Simulation summary

Mg5NiPd6 [Immm] / r2SCAN meta-GGA / magnetization: 0.043 T / electron spin polarisation at ε_F: -18 %